Calculated properties

Compound & Symmetry & System & Functional & Remark & Result \\
\hline
zircon-type HfSiO$_{4}$ & - & Si vacancy (VSi), total magnetic moment 2 μB for q = -2 and 1 μB for q = -3 & hybrid DFT (HSE06) & one charge is never the lowest (negative U); the spin is unsure; the carrier changes its orbital on the way; such barriers missed their lab check, and real ones can be far lower & non-radiative electron-capture barrier by Marcus theory, starting from charge state -2 1.59 eV; Marcus barrier for hole capture in charge state -3 0.28 eV \\
β-Si$_{3}$N$_{4}$ & - & As substituting for N (AsN), N site, CN = 3 (Si), d$_{avg}$ = 1.73 Å, M = 0 μB (q = +2), 1 μB (q = +1) & DD-r2SCAN & one charge is never the lowest (negative U); such barriers missed their lab check, and real ones can be far lower & non-radiative electron-capture barrier by Marcus theory, starting from charge state +2 1.55 eV \\
ZnGaInO$_{4}$ & P2/m & Sn–vacancy complex (SnGa–VO), cation-ordered model, O sublattice site surrounded by 2 Ga + 2 Zn at 1.99 Å on average, spin moment 0 μB at charge +3 and 1 μB at charge +2, higher-energy local minimum at charge +3 & hybrid DFT (HSE06) & one charge is never the lowest (negative U); the pair isn't bound at some charges; such barriers missed their lab check, and real ones can be far lower & non-radiative electron-capture barrier by Marcus theory, starting from charge state +3 0.10 eV; height of the crossing point above the initial-state minimum in the configuration coordinate diagram, hole capture at q = +2 0.03 eV; Marcus barrier for hole capture in charge state +2 0.03 eV \\
diamond cubic Si & - & B–Zn complex (BSi–ZnSi), total magnetic moment 1 μB for q = 0 and 0 μB for q = -1 & HISS & the spin is unsure; such barriers missed their lab check, and real ones can be far lower & non-radiative electron-capture barrier by Marcus theory, starting from charge state 0 1.22 eV; Marcus barrier for hole capture in charge state -1 0.05 eV \\
low quartz (SiO$_{2}$) & - & Si interstitial (Si$_\text{i}$), M$_{tot}$ = 0 μ_B at q = +4, M$_{tot}$ = 1 μ_B at q = +3, metastable state at q = +3 & DFT (r2SCAN) & one charge is never the lowest (negative U); an unsure charge correction; the carrier changes its orbital on the way; one vibration describes it poorly; from an extrapolated curve; such barriers missed their lab check, and real ones can be far lower & non-radiative electron-capture barrier by Marcus theory, starting from charge state +4 0.13 eV; Marcus barrier for hole capture in charge state +3 0.08 eV \\
cubic BAs & F-43m & vacancy of B, net spin 2 μB at charge -1 and 1 μB at charge -2 & DD-r2SCAN & the spin is unsure; such barriers missed their lab check, and real ones can be far lower & non-radiative electron-capture barrier by Marcus theory, starting from charge state -1 0.57 eV; Marcus barrier for hole capture in charge state -2 1.69 eV \\
α-GaN & - & F–vacancy complex (FN–VGa), total magnetic moment 2 μB for q = +1 and 1 μB for q = 0 & HISS & the spin is unsure; such barriers missed their lab check, and real ones can be far lower & non-radiative electron-capture barrier by Marcus theory, starting from charge state +1 1.08 eV; Marcus barrier for hole capture in charge state 0 0.23 eV \\
baddeleyite-type HfO$_{2}$ & - & Br substituting for O (BrO), O site, CN = 3 (Hf), d$_{avg}$ = 2.08 Å, M = 0 μB (q = +5), 1 μB (q = +4) & HISS & it has rearranged away from the named sites; a lower electronic state was found; one charge is never the lowest (negative U); an unsure charge correction; such barriers missed their lab check, and real ones can be far lower & non-radiative electron-capture barrier by Marcus theory, starting from charge state +5 1.22 eV \\